harmonic transition-state theory on r2SCAN+rVV10//rev-vdW-DF2 run on reaction Ru(cymene)* + O* → Ru(cyclo[C(CH(CH3)2)CHCHC(CH2)CHCH])* + OH* on Ru(0001), cymene: p-cymene (remark: the same calculation in rev-vdW-DF2 missed its lab check on barriers; no saddle, and the path may rise further) finished: log10 of the forward rate coefficient in s⁻¹ per surface site at 200 °C, for unit coverages of the reactants = -3.3, log10 of the forward rate coefficient in s⁻¹ per surface site at 300 °C, for unit coverages of the reactants = -0.5, log10 of the forward rate coefficient in s⁻¹ per surface site at 400 °C, for unit coverages of the reactants = 1.4, lg(k_rev/s⁻¹) at 300 °C, site-normalised, unit coverages = 0.3
harmonic transition-state theory on r2SCAN+rVV10//rev-vdW-DF2 run on HBr* → Br* + H* on Mo(110) (remark: the same calculation in rev-vdW-DF2 missed its lab check on barriers; the saddle is mainly another motion than the bond's breaking) finished: log10 of the rate constant of the forward reaction in s⁻¹ at 200 °C = 12.5, log10 of the rate constant of the forward reaction in s⁻¹ at 300 °C = 12.7, log10 of the rate constant of the forward reaction in s⁻¹ at 400 °C = 12.8, lg(k_rev/s⁻¹) at 300 °C, site-normalised, unit coverages = -10.8, log10 of the reaction probability per gas-surface collision at 300 °C = 0.0